Computed values

| crystal | case | method | remark | ¹⁷O QCC (C_Q) [MHz] |
|---|---|---|---|---|
| non-crystalline InGaZnO₄ | O atom (bonded to 2 In, 1 Ga and 1 Zn; 2.92 Å from the defect) at interstitial H (charge -1; as H on metal; nearest metals Zn at 1.6 Å, Zn at 1.7 Å, In at 3.2 Å, In at 3.2 Å and Ga at 3.3 Å) | HSE06 on r2SCAN geometries | such values missed their lab check; a learned potential made the glass; usually not the lowest form at this charge | -3.15 |